r2SCAN run on tetragonal RuRh5Pd2 (I4/mmm) finished: interband contribution to ε2 at 3 eV = 16, interband contribution to ε2 at 5 eV = 3.9